Calculations on Co3S2Br2 (P-4m2) with r2SCAN+rVV10 yield a volume of 22 Å³/atom.
Calculations on MgV2O6 (magnesium metavanadate) (C2/m) with DFT (PBE) yield a volume of 14 Å³/atom.
With DFT (r2SCAN), we obtain for Y3Ni2BC4 (I4mm) (no spin) a volume of 13 Å³/atom.
With r2SCAN+U, we obtain for FeAlF6 (Fm-3m) a volume of 13 Å³/atom.